Computed values

With r2SCAN, we obtain for Cd₂Zn₂RhY (space group #44) (remark: doubtful: the cell and its end members may not have kept one structure) a ΔH_mix relative to YRhZn₄ (F-43m) and YRhCd₄ (F-43m) of 41.23 meV per atom. Calculations on the Cu₂Ni₃Co(0001) surface (space group #164) (6.1 Å film) with PBEsol yield a surface formation energy of 2.46 J/m^2.